Computed values

When the N_C-V_C complex in diamond (carbon) (net spin 2 μB at charge -1 and 1 μB at charge -2) is calculated with DD-r2SCAN (remark: such values missed their lab check), the vertical emission energy if radiative (electron capture at charge -1) is 0.40 eV, the vertical photoionization energy (electron release from charge -2) is 0.62 eV, the vertical emission energy if radiative (hole capture at charge -2) is 4.97 eV and the vertical photoionization energy (hole release from charge -1) is 5.19 eV.